Calculated properties

a free-standing (110) film of 4 cation layers cut from rutile (P42/mnm) SnO2, 2×1 cell, with 4 HF taken up on each face per 43 Å² cell by r2SCAN+rVV10 (remark: not checked against measurements) => distance between cation planes 1 and 2, counting inward from the surface (average of top and bottom faces) 3.355 Å, distance between cation planes 2 and 3, counting inward from the surface (average of top and bottom faces) 3.360 Å
6-cation-layer α-Al2O3(11-20) slab (corundum, R-3c) in vacuum, indexed using lattice constants 4.8 × 4.8 × 13.0 Å, O-to-N exchange, 1 × (3 O out, 2 N in) per face per lateral cell of 36 Å² by r2SCAN+rVV10 (remark: not checked against measurements) => distance between cation planes 1 and 2, counting inward from the surface (average of top and bottom faces) 2.351 Å, distance between cation planes 2 and 3, counting inward from the surface (average of top and bottom faces) 2.386 Å, distance between cation planes 3 and 4, counting inward from the surface (average of top and bottom faces) 2.375 Å
slab model of the antipolar orthorhombic Pbca ZrO2 (201) surface (free-standing, 8 cation layers), indexed with a = 10.1 Å, b = 5.3 Å, c = 5.1 Å, coverage of 6 H2O per 75 Å² on each surface by r2SCAN+rVV10 (remark: not checked against measurements) => distance between cation planes 1 and 2, counting inward from the surface (average of top and bottom faces) 1.660 Å, distance between cation planes 2 and 3, counting inward from the surface (average of top and bottom faces) 1.845 Å, distance between cation planes 3 and 4, counting inward from the surface (average of top and bottom faces) 1.779 Å, distance between cation planes 4 and 5, counting inward from the surface (average of top and bottom faces) 1.803 Å
a free-standing (111) film of 5 cation layers cut from cubic (Fm-3m) HfO2, with 2 × (O replaced by NH) on each face per 44 Å² cell by r2SCAN+rVV10 (remark: not checked against measurements; the film left that phase as it relaxed, and what it became depends on the search) => distance between cation planes 1 and 2, counting inward from the surface (average of top and bottom faces) 2.918 Å, distance between cation planes 2 and 3, counting inward from the surface (average of top and bottom faces) 2.956 Å